First-principles data

According to PBE+D3(BJ), NiSbTe4 (P2/m) (uniaxial strain ε = +0.8% along [100]) has a calculated energy gap of 0.00 eV.
According to SCAN, rutile titanium(IV) oxide (P42/mnm) (+3% (001) biaxial strain) has a calculated energy gap of 2.28 eV. When unstrained TiO2 (rutile, P42/mnm) is measured, the band gap is 3.03 eV.
At the HSE06+D3(BJ)-ATM level, ordered Si0.5Ge0.5O2 (I41md) shows a calculated energy gap of 5.08 eV.
According to r2SCAN meta-GGA, Cu3NiRu (I4mm) (-2.4% biaxial strain parallel to (110), zero out-of-plane strain) has a calculated energy gap of 0.00 eV.
At the HSE06@PBE level, ordered Ga0.5Al0.5Sb (R3m) shows a calculated energy gap of 0.89 eV.
According to r2SCAN meta-GGA, rutile magnesium difluoride (P42/mnm) (at p = 5 GPa) has a calculated energy gap of 8.41 eV. In the lab, MgF2 (P42/mnm) at ambient pressure shows a band gap of 12.0 eV.
According to HSE06@PBE, Cd2SSe (P3m1) (+2.25% biaxial strain in the (11-20) plane) has a calculated energy gap of 1.35 eV.
At the DFT (PBE) level, WCS (C2/m) (at p = 5 GPa) shows a calculated energy gap of 0.00 eV.
According to MS2, PbZrO3 (P4mm) (on the lattice of PbTiO3) has a calculated energy gap of 2.14 eV.
At the GW (G0W0 from PBEsol) level, ScYSi2O7 (C2) (+2% (010) biaxial strain) shows a calculated energy gap of 7.17 eV.
At the HSE06@PBE level, ordered Ge0.75Si0.25O2 (P2/m) (+2.4% (010) biaxial strain) shows a calculated energy gap of 3.73 eV.
At the PBE+D3(BJ) level, TiAsCl (P3m1) (-1% (0001) biaxial strain) shows a calculated energy gap of 0.37 eV.